First-principles data

| Compound | Symmetry | Functional | Result |
|---|---|---|---|
| LaYLu2O6 | P4/mmm, No. 123 | PBEsol | mean electron mass 0.66 m_e |
| Pb2HfTiO6 | P4/mmm, No. 123 | DD-RSH-CAM | calculated band gap 3.41 eV |